Compound & Space group & Theory & Result \\
\hline
YScRuRh & F$\bar{4}$3m & DFT-r2SCAN & Y 4d partial density of states at the Fermi level per eV per Y atom 0.34; Sc 3d partial density of states at the Fermi level per eV per Sc atom 0.32; Ru 4d partial density of states at the Fermi level per eV per Ru atom 0.44; Rh 4d partial density of states at the Fermi level per eV per Rh atom 0.26 \\
TiPdAu4 & C2/m & DFT-r2SCAN & Fermi-level density of states g(E$_{F}$) in the presence of SOC 0.45 per eV per atom \\
SrYCuSe$_{3}$ & Pnma & r2SCAN shifted to the HSE06 gap & computed energy difference ΔE (absorption onset minus band gap) 0.66 eV; direct absorption onset at α = 10 μm⁻¹ 3.54 eV; α at 589 nm (direct transitions only) 0.0083 per μm; ideal solar cell efficiency for a 0.5 μm thick absorber with direct absorption only 9.7 % \\
Cu2AsSe2S & Cmc21 & DFT-r2SCAN & computed VBM–CBM gap 0.00 eV \\
NaLi$_{2}$TlF$_{6}$ & R3 & DFT-r2SCAN & avg. Bader charge (Na) 0.91 e; avg. Bader charge (Li) 0.92 e; avg. Bader charge (Tl) 1.92 e; avg. Bader charge (F) -0.78 e \\
Mg4GaSn3 & Pmm2 & DFT-r2SCAN & bare intraband plasma frequency ħω_p 4.96 eV; smallest eigenvalue of the unscreened plasma frequency tensor 4.58 eV; lowest-energy plasmon 13.03 eV; solar absorptance α$_{s}$ (opaque) 38 %; luminous transmittance of a 10 nm thick film 11 %; spectral width of the indefinite-permittivity range 0.00 eV \\
Li2PbNiO4 & Imma & r2SCAN+U & largest local spin moment inside an integration sphere 1.70 μB; ΔE (lowest non-altermagnetic order minus lowest altermagnetic order) -8.4 meV per magnetic atom \\
Ag$_{2}$ZnSiSe$_{4}$ & I$\bar{4}$ & DFT-r2SCAN & normalized first moment of the occupied Se 4p projected density of states about the VBM -2.83 eV \\
K$_{3}$Ce$_{2}$EuO$_{6}$ & C2/m & r2SCAN+U & K 3p electron count per atom (filled states) 5.9; band center ε_3p − E$_{F}$ of occupied K states -14.94 eV; Ce 5d electron count per atom (filled states) 1.3; band center ε_5d − E$_{F}$ of occupied Ce states -4.19 eV; Ce 4f electron count per atom (filled states) 1.1; band center ε_4f − E$_{F}$ of occupied Ce states -0.93 eV \\
SrCaSb & I4/mmm & r2SCAN+rVV10 & average electron effective mass 0.59 m₀ \\
LaPtSn$_{2}$ & Cmcm & DFT-r2SCAN & reflectance (λ = 450 nm) 49 %; reflectance (λ = 550 nm) 49 %; reflectance (λ = 633 nm) 48 %; reflectance (λ = 650 nm) 49 % \\
Cs$_{3}$NaOs$_{2}$O$_{9}$ & P6$_{3}$/mmc & DFT-r2SCAN & Os-site μ$_{spin}$ magnitude (incl. SOC) 0.32 μB \\